Simulation summary

At the PBEsol Born charges level, the cell's unreacted Ge-H bonds (9, held in place) around the step GeH3* → GeH* + H2(g) (at two bonded surface atoms (Ge-GeH3 and Ge-H)) on otherwise H-terminated Ge(110) (1.4 nm² cell) (remark: not checked against measurements; rough, from few k-points) shows a total IR int. of their str. modes (before step, out-of-plane E-field) of 114 km/mol.
According to PBEsol Born charges, the cell's unreacted Si-H bonds (7, held in place) around the step Cl* + H* → HCl(g) (at two bonded surface atoms (Ge-Cl and Ge-H)) on otherwise H-covered Si(110) (1.3 nm² cell) (remark: not checked against measurements; the product may have lower forms; rough, from few k-points) has a total IR int. of their str. modes (after step, out-of-plane E-field) of 49 km/mol.